First-principles data

Compound & Space group & Case & Theory & Remark & Result \\
\hline
ordered LiTa0.5Nb0.5O3 & R3, No. 146 & +2.4% uniaxial strain along [1-100] & DFT (PBEsol) & - & strain energy 3.084 meV atom⁻¹; longitudinal stress in uniaxial tension (+) or compression (−) 4.243 GPa \\
LiFeS2O8 & C2/m & +1.5% biaxial strain in the (100) plane & SevenNet-l3i5 (machine-learned potential) & - & strain energy 1.305 meV atom⁻¹; ⟨σ_∥⟩ (tension positive) 1.085 GPa \\
CuNaSe & P4/nmm, No. 129 & +1.2% uniaxial strain along [110] & RPBE & - & strain energy 0.301 meV atom⁻¹; longitudinal stress in uniaxial tension (+) or compression (−) 0.389 GPa \\
Ga7Cs & R-3m, No. 166 & +2% uniaxial strain along [0001] & PET-OMat-S (machine-learned potential) & - & strain energy 1.907 meV atom⁻¹; longitudinal stress in uniaxial tension (+) or compression (−) 1.176 GPa \\
L10 PdNi & P4/mmm, No. 123 & +1.2% shear strain between [100] and [001] & PET-OMat-S (machine-learned potential) & - & strain energy 0.615 meV atom⁻¹; shear stress 1.237 GPa \\
InGa2N3 & Cm & -2% biaxial strain in the (001) plane & PET-OMAD-S (machine-learned potential) & - & strain energy 8.752 meV atom⁻¹; ⟨σ_∥⟩ (tension positive) -5.699 GPa \\
ordered CdSe0.5Te0.5 & P3m1, No. 156 & -1% uniaxial strain along [1-100] & DFT (PBEsol) & - & strain energy 0.433 meV atom⁻¹; longitudinal stress in uniaxial tension (+) or compression (−) -0.404 GPa \\
Cr7W6 & R-3m, No. 166 & +1.5% biaxial strain in the (0001) plane, other dimensions held & PET-OMat-S (machine-learned potential) & - & strain energy 10.19 meV atom⁻¹; ⟨σ_∥⟩ (tension positive) 7.637 GPa \\
ordered Ge0.5Si2.5N4 & Pm, No. 6 & +2% biaxial strain in the (001) plane, other dimensions held & DFT (PBEsol) & doubtful & strain energy 14.05 meV atom⁻¹ \\
ZrSiS & P4/nmm & +0.8% biaxial strain in the (110) plane & DFT (PBEsol) & - & strain energy 1.942 meV atom⁻¹; ⟨σ_∥⟩ (tension positive) 2.582 GPa \\
W2Ta & Fmmm, No. 69 & +1.2% biaxial strain in the (001) plane & EAM (force field) & - & strain energy 6.613 meV atom⁻¹; ⟨σ_∥⟩ (tension positive) 5.242 GPa \\
K2TaNbO6 & P4mm & +2% biaxial strain in the (001) plane, other dimensions held & SevenNet-l3i5 (machine-learned potential) & - & strain energy 13.95 meV atom⁻¹; ⟨σ_∥⟩ (tension positive) 8.002 GPa \\
high tridymite (SiO2) & - & -1% uniaxial strain along [1-100] & DFT (PBEsol) & - & strain energy 0.784 meV atom⁻¹; longitudinal stress in uniaxial tension (+) or compression (−) -1.477 GPa \\
AlLaO3 & Imma, No. 74 & -2% biaxial strain in the (001) plane & DFT (PBEsol) & - & strain energy 12.22 meV atom⁻¹; ⟨σ_∥⟩ (tension positive) -9.263 GPa \\
Heusler InAg2Li & Fm-3m, No. 225 & +2% uniaxial strain along [111] & CHGNet 0.3.0 (machine-learned potential) & - & strain energy 0.528 meV atom⁻¹; longitudinal stress in uniaxial tension (+) or compression (−) 0.532 GPa \\
Sn3Pb4S5Se2 & R3m, No. 160 & -3% biaxial strain in the (0001) plane & DFT (PBE) & - & strain energy 12.35 meV atom⁻¹; ⟨σ_∥⟩ (tension positive) -2.421 GPa \\
Al2B2N2AsP & P-6m2, No. 187 & +1.2% shear strain between [11-20] and [0001] & PBE+D3(BJ) & - & strain energy 0.060 meV atom⁻¹; shear stress 0.111 GPa \\
GaInNAs & P3m1, No. 156 & +0.5% biaxial strain in the (11-20) plane & MACE-MPA-0 (machine-learned potential) & - & strain energy 0.363 meV atom⁻¹; ⟨σ_∥⟩ (tension positive) 0.598 GPa \\
CdZnS2 & R3m & +1.12% shear strain between [11-20] and [1-100] & PET-OMat-S (machine-learned potential) & - & strain energy 0.247 meV atom⁻¹; shear stress 0.301 GPa \\
cubic perovskite CoSrO3 & - & -2.4% biaxial strain in the (001) plane & PET-OMat-S (machine-learned potential) & - & strain energy 6.320 meV atom⁻¹; ⟨σ_∥⟩ (tension positive) -4.156 GPa \\
HfSiO4 & Ima2, No. 46 & +1% uniaxial strain along [100], other dimensions held & DFT (PBE) & - & strain energy 0.700 meV atom⁻¹; longitudinal stress in uniaxial tension (+) or compression (−) 1.075 GPa \\
GaAl6As6Sb & R3m & -0.5% biaxial strain in the (0001) plane & DFT (PBE) & - & strain energy 0.569 meV atom⁻¹; ⟨σ_∥⟩ (tension positive) -0.720 GPa \\
ordered Hf0.5Zr0.5N & P-6m2, No. 187 & -0.8% biaxial strain in the (0001) plane & PET-OMat-S (machine-learned potential) & - & strain energy 2.596 meV atom⁻¹; ⟨σ_∥⟩ (tension positive) -4.395 GPa \\
Ga2NP & P3m1, No. 156 & -2% biaxial strain in the (0001) plane & PET-OMat-S (machine-learned potential) & - & strain energy 8.761 meV atom⁻¹; ⟨σ_∥⟩ (tension positive) -4.283 GPa \\